{"compound": "aqueous oxidation of the Si-Si bond of Si(OSiH3)(SiH3)2-SiH3 (a cluster model of silicon under its native oxide) by HO2⁻", "system": "stepwise oxidative pathway, 1 M etchant, 3 added explicit waters", "method": "PBE0-D3(BJ)/SMD//B3LYP-D4", "remark": "this method missed its lab check; in ωB97M-V/SMD it lies below a neighboring minimum, so is no barrier from that side", "Gibbs energy of activation Δ‡G for TS1 measured from the isolated reactants (formation of the Si-O bond, 25 °C) [kJ/mol]": 24.7}
{"compound": "cleavage of the In–N bond by HCl in water for the In(OH)2(H2O)-NHIn(OH)2(H2O) cluster model of InN", "system": "3 additional explicit water molecules, 1 M preassociated etchant, incoming ligand binds to the metal first", "method": "ωB97M-V/C-PCM//B3LYP-D4", "remark": "this method missed its lab check; no saddle was found, so a constrained structure stands in for it; includes the metal's uptake of water; the metal may hold too few waters; forms with a further bridge, which can be much lower, were left out", "Gibbs energy of activation Δ‡G for TS1 measured from the isolated reactants (formation of the In-Cl bond, 25 °C) [kJ/mol]": -67.1}
{"compound": "the aqueous cleavage of the Si-O bond of Si(OSiH3)3-OSiH3 (a cluster model of SiO2) by water", "system": "3 further explicit waters, in pure water, associative path", "method": "r²SCAN-D4/SMD//B3LYP-D4", "remark": "this method missed its lab check; in ωB97M-V/SMD it lies below a neighboring minimum, so is no barrier from that side", "Gibbs energy of activation Δ‡G for TS1 measured from the isolated reactants (formation of the Si-O bond, 25 °C) [kJ/mol]": 59.1, "Gibbs energy ΔG of transition state 2 (transfer of hydrogen) relative to the infinitely separated reactants at 25 °C [kJ/mol]": 73.1, "Gibbs free energy of TS3 (Si-O bond cleavage and H transfer) relative to the separated reactants at 25 °C [kJ/mol]": 70.5}
{"compound": "the aqueous cleavage of the Si-N bond of Si(NHSiH3)2(NH2)-NH2 (a cluster model of silicon nitride) by acid hydrolysis with H3O⁺", "system": "3 further explicit waters, etchant at 1 mol/L, associative path", "method": "PBE0-D3(BJ)/SMD//B3LYP-D4", "remark": "this method missed its lab check; the vibrations don't confirm a saddle", "Gibbs energy of activation Δ‡G for TS1 measured from the isolated reactants (formation of the Si-O bond, 25 °C) [kJ/mol]": 6.4}
{"compound": "neutral aqueous hydrolysis of GeH3–SnH3 (a cluster mimicking GeSn) at the Ge–Sn bond", "system": "microsolvated by 3 additional waters, in pure water, direct adduct-free channel", "method": "ωB97M-V/SMD//B3LYP-D4", "remark": "this method missed its lab check; no saddle was found, so a constrained structure stands in for it; a structure keeps a stray imaginary mode", "Gibbs energy at 25 °C of transition state 1 (Ge–O formation with Ge–Sn scission) with respect to the infinitely separated reactants [kJ/mol]": 137.5}
{"compound": "the aqueous oxidation of the Ge-H bond of GeH(SiH3)F-H (a cluster model of SiGe) by H2O2", "system": "3 further explicit waters, etchant at 1 mol/L, multistep oxidation", "method": "LC-ωPBE-D3(BJ)/SMD//B3LYP-D4", "remark": "this method missed its lab check; in ωB97M-V/SMD it lies below a neighboring minimum, so is no barrier from that side", "G_rel of the 1st TS (Ge–O formation with 2-fold H transfer, 25 °C, separated reactants as reference) [kJ/mol]": 61.8}
{"compound": "peracetic acid oxidation of the Ge–Ge bond of the Ge model cluster GeH(GeH3)F–GeH3 in water", "system": "stepwise oxidative pathway, 1 M etchant, 3 added explicit waters", "method": "PBE0-D3(BJ)/SMD//B3LYP-D4", "remark": "this method missed its lab check; in ωB97M-V/SMD it lies below a neighboring minimum, so is no barrier from that side", "G_rel of the 1st TS (Ge–O formation with 2-fold H transfer, 25 °C, separated reactants as reference) [kJ/mol]": 56.4}
{"compound": "the aqueous cleavage of the Si-C bond of SiF3-CH3 (a cluster model of a low-k organosilicate) by F⁻", "system": "no further explicit waters, etchant at 1 mol/L, associative path", "method": "ωB97M-V/C-PCM//B3LYP-D4", "remark": "this method missed its lab check; no saddle was found, so a constrained structure stands in for it; in ωB97M-V/SMD it lies below a neighboring minimum, so is no barrier from that side; with so few waters the separated reactants lie too high, so the etchant seems too reactive", "Gibbs energy of activation Δ‡G for TS1 measured from the isolated reactants (formation of the Si-F bond, 25 °C) [kJ/mol]": 15.5}
{"compound": "F⁻ attack on the germanium model cluster GeHF2-GeH3 with Ge–Ge bond rupture in aqueous solution", "system": "3 extra explicit H2O, [etchant] = 1 M, associative pathway", "method": "ωB97M-V/SMD//B3LYP-D4", "remark": "this method missed its lab check; no saddle was found, so a constrained structure stands in for it; in ωB97M-V/SMD it lies below a neighboring minimum, so is no barrier from that side", "Gibbs energy of activation Δ‡G for TS1 measured from the isolated reactants (formation of the Ge-F bond, 25 °C) [kJ/mol]": 33.1}
{"compound": "reaction of aqueous HF2⁻ with SiH2(SiH3)-Br (a cluster model of Si after halogen etching) that breaks the Si-Br bond", "system": "3 extra explicit H2O, [etchant] = 1 M, associative pathway", "method": "r²SCAN-D4/SMD//B3LYP-D4", "remark": "this method missed its lab check; no saddle was found, so a constrained structure stands in for it; in ωB97M-V/SMD it lies below a neighboring minimum, so is no barrier from that side", "Gibbs energy of activation Δ‡G for TS1 measured from the isolated reactants (formation of the Si-F bond, 25 °C) [kJ/mol]": 26.1}
{"compound": "the aqueous cleavage of the Ga-O bond of Ga(OH)2(H2O)-OIn(OH)2(H2O) (a cluster model of an oxide of In, Ga, Zn or Sn, such as IGZO or ITO) by HCl", "system": "3 further explicit waters, etchant at 1 mol/L, its parts already together, a path on which the metal first binds the new group", "method": "PBE0-D3(BJ)/SMD//B3LYP-D4", "remark": "this method missed its lab check; the vibrations don't confirm a saddle; includes the metal's uptake of water; the metal may hold too few waters; forms with a further bridge, which can be much lower, were left out", "Gibbs energy of activation Δ‡G for TS1 measured from the isolated reactants (formation of the Ga-Cl bond, 25 °C) [kJ/mol]": -54.4}
{"compound": "aqueous cleavage of the Si-F bond of SiF3-F by HO2⁻ (keeping its O-O bond)", "system": "3 extra explicit H2O, [etchant] = 1 M, associative pathway", "method": "PBE0-D3(BJ)/SMD//B3LYP-D4", "remark": "this method missed its lab check; no saddle was found, so a constrained structure stands in for it", "Gibbs energy of activation Δ‡G for TS1 measured from the isolated reactants (formation of the Si-O bond, 25 °C) [kJ/mol]": 22.5}
{"compound": "HF2⁻ attack on SiF3-H in water leading to Si–H cleavage", "system": "3 extra explicit H2O, [etchant] = 1 M, associative pathway", "method": "PBE0-D3(BJ)/SMD//B3LYP-D4", "remark": "this method missed its lab check; no saddle was found, so a constrained structure stands in for it; in ωB97M-V/SMD it lies below a neighboring minimum, so is no barrier from that side", "Gibbs energy of activation Δ‡G for TS1 measured from the isolated reactants (formation of the Si-F bond, 25 °C) [kJ/mol]": 30.4}
{"compound": "ring-opening reaction between aqueous OH⁻ and the strained-SiO2 model compound SiF2O(SiH2O) via Si–O scission at SiF2-O", "system": "3 extra explicit H2O, [etchant] = 1 M, associative pathway", "method": "ωB97M-V/SMD//B3LYP-D4", "remark": "this method missed its lab check; no saddle was found, so a constrained structure stands in for it; in ωB97M-V/SMD it lies below a neighboring minimum, so is no barrier from that side", "activation free energy ΔG‡ from the isolated reactants to TS1 at 25 °C (H transfer with formation of the Si-O bond) [kJ/mol]": 35.2}
{"compound": "wet-etch step in which aqueous HF2⁻ cleaves the Ge-H bond of the Ge cluster model Ge(GeH3)2(OH)-H", "system": "3 extra explicit H2O, [etchant] = 1 M, associative pathway", "method": "PBE0-D3(BJ)/SMD//B3LYP-D4", "remark": "this method missed its lab check; no saddle was found, so a constrained structure stands in for it", "Gibbs energy of activation Δ‡G for TS1 measured from the isolated reactants (formation of the Ge-F bond, 25 °C) [kJ/mol]": 60.7}
{"compound": "aqueous Si-C bond breaking with water as the reactant (Si(OH)2F-CH2SiH3 cluster for SiC or SiCO)", "system": "associative pathway in pure water, 3 extra explicit H2O", "method": "ωB97M-V/SMD//B3LYP-D4", "remark": "this method missed its lab check; in ωB97M-V/SMD it lies below a neighboring minimum, so is no barrier from that side", "G_rel of the 1st TS (Si–O formation with 3-fold H transfer, 25 °C, separated reactants as reference) [kJ/mol]": 81.0}